Computed values

Compound	Space group	Case	Functional	Remark	Result
β-Si3N4(0001) with 6.0 OH and 6.0 NH per nm²	-	recoil ejection of H from the surface, kick along the outward normal to the H atom, which has 1 H-O bond to the surface and lies 0.07 Å below the highest atom, 1.50 nm² cell at 0 K, one trajectory after a recoil of 7.51 eV	r²SCAN molecular dynamics	-	maximum restoring force on the H atom 5.39 eV/Å; outward normal displacement of H at peak force 1.23 Å; trajectory angle to the surface normal upon detachment of the hydrogen 65 °; lateral kinetic energy of the H atom as it clears the surface 1.71 eV; total kinetic energy of the slab atoms at the moment the H comes clear 0.16 eV; greatest atomic displacement in the substrate at the instant the recoiling H escapes 0.31 Å
amorphous Ga2O3	-	O atom (bonded to 3 Ga; to 2 Ga without the defect; 3.02 Å from the defect) at an O vacancy holding one H (charge -1; as H on metal; the missing O was bonded to 3 Ga; nearest metals Ga at 1.7 Å, Ga at 1.9 Å, Ga at 2.3 Å, Ga at 3.4 Å and Ga at 3.6 Å)	LAK on r²SCAN geometries	such values missed their lab check; a learned potential made the glass; metals trap two of the electrons, and in HSE06 such forms are almost never as stable as charge +1; the sign means little, as η is near 1	¹⁷O NMR quadrupolar coupling parameter C_Q 4.94 MHz
Mo-doped polar orthorhombic (Pca2_1) Hf0.5Zr0.5O2 with Mo on 12.5% of the cation sites and compensating vacancies on 6.25% of the cation sites	-	mechanically free, single Zr14Hf12Mo4O64 SQS, monodomain, long axis as 1, polarization as 3, sign of P taken from the fluorite reference	DFT (LDA)	not checked against measurements	elastic modulus C44 69 GPa; elastic modulus C55 65 GPa; elastic modulus C66 103 GPa
zinc-blende BP	F-43m	Co on B's site, with the pure elements as reservoirs	rev-vdW-DF2 with HSE06 band edges	not checked against measurements	midgap formation energy 2.65 eV; thermodynamically stable charge state at EF = E_VBM + Eg/2 0.00 e
antiparallel bilayer of SnS2 on H-MoTe2 in AbA CbA stacking	-	atomic planes listed from the bottom, A/B/C for anions, layers strained to share one in-plane unit cell	DFT (LDA)	not checked against measurements	E − E(AbA BaC) 13.30 meV per unit cell; distance from the top atomic plane of the lower layer to the bottom atomic plane of the upper layer 2.993 Å; electrostatic potential jump from the vacuum below to the vacuum above -230.9 mV; rigid-layer shear mode frequency 20.8 cm^-1; rigid-layer LBM frequency 29.6 cm^-1
an adatom of Hf on free-standing monolayer 2H-MoS2	-	-	DFT-HSE06	the same atoms are lower as another defect; such values missed their lab check	trap level Et − Ev (1-/0) 2.36 eV; trap depth Ec − Et (1-/0) -0.14 eV; ε(0/-1) − E_vac -4.02 eV
gaseous Se(NH2)⁺	-	singlet, cation of: amidoselenium	ωB97X-D3(BJ)	-	harmonic frequency 1 of 6 (lowest to highest) 797 cm^-1; harmonic frequency 2 of 6 (lowest to highest) 922 cm^-1; harmonic frequency 3 of 6 (lowest to highest) 978 cm^-1; harmonic frequency 4 of 6 (lowest to highest) 1609 cm^-1; harmonic frequency 5 of 6 (lowest to highest) 3467 cm^-1; harmonic frequency 6 of 6 (lowest to highest) 3583 cm^-1
clean W(110)	-	C atom (in C8H23HfN4; bonded to 3 H and N; one of 7 alike) of reacted Hf(NMe2)4 (split into C8H23HfN4 (on W) and H (on W)), areal coverage of 0.88 per square nanometer	r²SCAN on r²SCAN+rVV10 geometries	other products may be lower	net Bader charge of the carbon atom in the ground state 0.29 e; Bader charge on core-ionised C, counting the hole's positive charge -0.82 e; increase in the adsorbate's Bader electron population with the core hole (an overestimate of the charge transfer) 0.57; full span of initial-state C 1s XPS shifts within the set of like atoms (highest − lowest) 0.40 eV
Rh	Fm-3m	pulled along [111] under a steady isostatic pressure of 8 GPa, otherwise free to deform, stress and strain zeroed after pressurization	DFT-r2SCAN	run without spin, though a magnetic state lies lower at the highest stress; past the first instability in r2SCAN	lateral strain in the [1-10] direction at 10% elongation -1.7 %; lateral strain in the [1-10] direction at 12.5% elongation -2.0 %; lateral strain in the [1-10] direction at 15% elongation -2.4 %; lateral strain in the [1-10] direction at 17.5% elongation -2.7 %; lateral strain in the [1-10] direction at 20% elongation -2.9 %; lateral strain in the [1-10] direction at 22.5% elongation -3.2 %
amorphous mixed oxide of indium, gallium and zinc in the atomic proportions 2:1:2	-	In atom (bonded to 5 O at 2.05 to 2.27 Å), pristine, quenched model 4	r²SCAN with semicore states	such values missed their lab check, which had only other elements; a learned potential made the glass	quadrupole coupling constant C_Q of ¹¹⁵In 279 MHz
amorphous mixed oxide of indium, gallium and zinc in the atomic proportions 2:1:3	-	Zn atom (bonded to 3 O at 1.85 to 2.09 Å), pristine, quenched model 1	DFT-r2SCAN	such values missed their lab check; a learned potential made the glass; the sign means little, as η is near 1	⁶⁷Zn quadrupolar coupling constant C_Q 45.3 MHz; quadrupolar asymmetry 0.96
reaction cod* → cyclo[CCH2CH2CHCHCH2CH2CH]* + H* on Ir(111)	-	cod: 1,5-cyclooctadiene	rev-vdW-DF2	this method missed its lab check	activation energy from the adsorbed reactant 0.13 eV; transition-state energy relative to the gas-phase reactant -1.95 eV
monoclinic HfO2	P21/c	interstitial Mo, net spin 2 μB at charge +4 and 1 μB at charge +3	HISS	the spin is unsure; an unsure charge correction; the host also self-traps holes; such barriers missed their lab check, and real ones can be far lower	classical barrier for hole capture at charge state +3 (configuration-coordinate diagram) 0.68 eV; hole capture barrier from Marcus theory (initial charge state +3) 0.64 eV
amorphous mixed oxide of indium, gallium and zinc in the atomic proportions 1:4:1	-	Ga atom (bonded to 4 O at 1.82 to 1.90 Å) (the 3rd highest in coupling of 3 such), pristine, quenched model 1	r²SCAN with semicore states	such values missed their lab check; a learned potential made the glass	⁷¹Ga quadrupolar coupling constant C_Q -18.8 MHz
Si(100)-2×1 with the dangling bond of every dimer atom saturated by one H	-	etch step F2(g) → F (on a further Si and a further Si) + F (on a further Si), with the surface's Si-Si and Si-Si parted (the first reaction of F2 near the Si-O back bond of (*O)(*Si)(*SiH)SiH; O inserted in one of its back bonds), lateral cell size: 1.18 nm²	r²SCAN+rVV10	-	change in outward dipole moment per cell from the initial surface to the adsorbed products -0.09 e Å
boron-doped wurtzite Al0.67Sc0.33N (2.08% of cation sites)	-	no applied stress, one quasirandom Al31Sc16BN48 supercell, single-domain homogeneous reversal by way of the h-BN-type structure	HSE06 on r²SCAN+rVV10 geometries	not checked against measurements	polarization switching barrier 94.2 meV per formula unit
surface-bound NH on aluminum-terminated RuAl(100)	-	-	rev-vdW-DF2	this method missed its lab check	E_f (vs. NH3(g), H2(g)) -0.24 eV
gaseous NbF5(OH2)⁻	-	doublet, anion of: aquapentafluoroniobium	ωB97X-D3(BJ)	-	ZPE correction 0.958 eV
TiN (100), bare	-	reaction [C4H10N]* + Ru(tmm)(CO)3 → [C4H10N]Ru(tmm)(CO)2* + CO (Ru(tmm)(CO)3 = tricarbonyl(trimethylenemethane)ruthenium) at a full inhibitor layer of butylamine (bound by BuNH2 → C4H10N* + ½ H2; 5.6 per nm²), less one molecule per cell,, 1.78 nm² periodic slab model	r²SCAN+rVV10	not checked against measurements; a higher saddle may lie on the way; a spectator ligand has slipped on or left its metal; an unconfirmed saddle	saddle-point energy relative to the isolated reactants 1.61 eV
ligand-exchange equilibrium [SbF2(OH)4]⁻ + HF ⇌ [SbF3(OH)3]⁻ + H2O in water	-	-	DLPNO-CCSD(T)/CBS//B3LYP-D4 plus ωB97M-V/SMD solvation with no outer waters	not checked against measurements, and ωB97M-V/SMD's mean absolute error on binding constants is 8.1 log units	log10(Keq) at T = 25 °C 6.2
amorphous mixed oxide of indium, gallium and zinc in the atomic proportions 2:2:1	-	O atom (bonded to 1 In and 2 Ga; 3.76 Å from the defect) at interstitial H (charge -1; as a hydroxyl; nearest metals Ga at 2.7 Å, In at 2.7 Å, In at 2.8 Å, In at 2.9 Å and In at 3.1 Å)	DFT-r2SCAN	such values missed their lab check; a learned potential made the glass; metals trap two of the electrons, and in HSE06 such forms are almost never as stable as charge +1	¹⁷O NMR quadrupolar coupling parameter C_Q 4.55 MHz; quadrupolar asymmetry 0.23
amorphous SiO2 with 4.1×10¹⁴ OH/cm²	-	reaction O-H* + MoOCl4 → O-MoOCl3* + HCl at a full inhibitor layer of butylphosphonic acid (bound by BuPO3H2 + OH* → PC4H10O3* + H2O; 3.4 per nm²), less one molecule per cell,, 1.45 nm² periodic slab model	HSE06-D3(BJ)//r²SCAN+rVV10	not checked against measurements; one patch of a glass that a learned potential made; the slab has a lower form	saddle-point energy relative to the isolated reactants 0.74 eV; ΔE‡ (from the adsorbed state) 2.22 eV; ETS(inhibited) − ETS(uninhibited), each at its best site 1.14 eV; reaction energy from the separated reactants to the adsorbed products -0.23 eV; reaction energy including product desorption, relative to the separated reactants -0.10 eV
Ca3Al2Si2	Immm	r2SCAN-relaxed structure, a < b < c	DFT-PBEsol	-	a-axis ρ₀λ figure of merit in the constant-mean-free-path approximation 22.1 ×10⁻¹⁶ Ω m²; (ρ₀λ)_b, constant mean free path 31.2 ×10⁻¹⁶ Ω m²; c-axis ρ₀λ figure of merit in the constant-mean-free-path approximation 244 ×10⁻¹⁶ Ω m²; resistivity scaling figure of merit ρλ (constant-λ approximation, from orientation-averaged σ) 36.9 ×10⁻¹⁶ Ω m²
free pair of neutral bromine and palladium atoms	-	energies in the center-of-mass system, collision at zero impact parameter, lowest state found	scalar-relativistic LDA	not checked against measurements	r_min at 1 eV 1.763 Å; r_min at 3 eV 1.695 Å; r_min at 10 eV 1.552 Å; r_min at 30 eV 1.360 Å; r_min at 100 eV 1.116 Å; r_min at 300 eV 0.893 Å